Computed values

## gaseous RuH2(PF3)4⁺, doublet, cation of: dihydridotetrakis(trifluorophosphine)ruthenium
ωB97X-D3(BJ) results
smallest angle between two Ru–P bonds at the same Ru atom: 98 °
largest P–Ru–P bond angle: 115 °